Calculated properties

| Formula | Space group | Method | Result |
|---|---|---|---|
| YbCu2 | P63/mmc | r²SCAN | g(E_F) 0.63 per eV per atom |
| monoclinic In3SnBi2 | No. 15 | r²SCAN+rVV10 | In 5s orbital occupancy per atom 1.5; occupied In 5s band centre relative to E_F -4.57 eV; In 5p orbital occupancy per atom 1.6; Sn 5s orbital occupancy per atom 1.6; occupied Sn 5s band centre relative to E_F -6.69 eV; Sn 5p orbital occupancy per atom 2.4 |
| FeCoIr2Be2Si2 | P-4m2 | r²SCAN | average Fe Bader charge -0.27 e; average Co Bader charge -0.25 e; average Ir Bader charge -2.66 e; average Be Bader charge 1.62 e; average Si Bader charge 1.31 e |
| orthorhombic TbAgAs2 | No. 62 | r²SCAN | plasma frequency ω_p 2.52 eV; r.m.s. Fermi speed 6.59 ×10⁵ m/s; electrical resistivity times electron MFP 55.1 ×10⁻¹⁶ Ω m²; minimum plasma energy ħω_p 0.74 eV; plasma frequency along the direction where it is highest 3.60 eV; product of resistivity and electron mean free path along the most favourable axis 29.2 ×10⁻¹⁶ Ω m² |